{"formula": "trigonal La2O3(0001) deposited on hexagonal WN(10-10)", "xc": "r2SCAN+rVV10", "remark": "an idealized interface; this method failed its lab check", "reciprocal of the frozen-ion interface capacitance per unit area [m²/F]": 2.4, "clamped-ion EOT penalty [Å]": 0.8}